Computed values

optB88-vdW//rev-vdW-DF2 predicts that the reaction Ru(PhEt)(chd)* → Ru(chd)* + PhEt* on Ru(0001) precovered with 7.5 O per nm² (1.59 nm² cell, PhEt: ethylbenzene, chd: 1,3-cyclohexadiene) (remark: the same calculation in rev-vdW-DF2 missed its lab check on clean surfaces' barriers; the clean surface's value is doubtful) has a coverage-induced shift of the transition-state energy from its clean-surface value, both relative to the gas phase of 0.21 eV. optB88-vdW//rev-vdW-DF2 gives the decomposition of surface-bound MoF6 to surface-bound MoF5 and F on Mo(110) with 10.7 coadsorbed O atoms per nm² (1.12 nm² cell) (remark: the same calculation in rev-vdW-DF2 missed its lab check on clean surfaces' barriers; the layer has a lower arrangement that the search missed; the layer rearranges into a higher form than its reference, and a lower one may exist; the clean surface's value is doubtful) a coverage-induced shift of the transition-state energy from its clean-surface value, both relative to the gas phase of 0.92 eV. r²SCAN+rVV10//rev-vdW-DF2 predicts that the reaction CH3OH* → CH3* + OH* on Rh(211) precovered with 1.7 hfac per nm² (1.78 nm² cell, hfac: hexafluoroacetylacetonate) (remark: the same calculation in rev-vdW-DF2 missed its lab check on clean surfaces' barriers; the layer has a lower arrangement that the search missed; the search may have missed a lower arrangement of the layer; the slab's lower magnetic state isn't used; the clean surface's cell may differ in width) has a coverage-induced shift of the transition-state energy from its clean-surface value, both relative to the gas phase of -0.31 eV.